Compound & Space group & System & Functional & Result \\
\hline
NiPtGeSi (010) & P2$_{1}$/m, monoclinic & 7.2 Å thick & PET-OMat-S (machine-learned potential) & specific surface energy 1.3 J/m^2 \\
WNi (110) & P4/mmm, tetragonal & 11.2 Å thick & GGA-PBE & work function 4.4 eV \\
δ′-NbN (10-10) & - & 10.2 Å thick & GGA-PBE & density of states within about 0.2 eV of the Fermi energy 0.500 states/eV per atom \\
NiAs-type PtSb & P6$_{3}$/mmc, hexagonal & Au dopant on a Pt site, 1 out of 16 & GGA-PBE & a-axis lattice constant 4.233 angstrom; lattice parameter c 5.564 angstrom; mean distance between the dopant and its 8 nearest neighbours 2.856 angstrom; relative variation of the volume per atom 0.782 % \\